thermal CoSi₂ ALD on Si-terminated CoSi₂(111) with the β-diketonate precursor Co(acac)2 followed in turn by the co-reactants Si₂Cl₆ and H₂, doses: 10 Pa for 2 s then 100 Pa for 10 s then 100 Pa for 10 s, with 5 s purges, acac: acetylacetonate by a mean-field microkinetic model on optB88-vdW//rev-vdW-DF2 (worse than guessing on published processes) (remark: this model missed its lab check; growth from the precursor alone may be false; the model has no sink for the precursor's carbon, so any that stays limits growth; saturation is unsure, as dense layers rebuild the surface; no growth of CoSi2, with solid SiO2 favoured; that may be false, as this functional puts deposition too far uphill; not yet steady) => net areal density of Co atoms added per cycle at 300 °C 0.00 atoms/nm², net areal density of Si atoms added per cycle at 300 °C 0.051 atoms/nm²
iPrOH adsorbed on Si(100)-(2×1), with one Cl on each dimer atom, coverage 0.85 per nm², intact by r2SCAN+rVV10 => sum of the net atomic Bader charges over the adsorbate 0.00 e, vacuum level shift upon adsorption 0.20 eV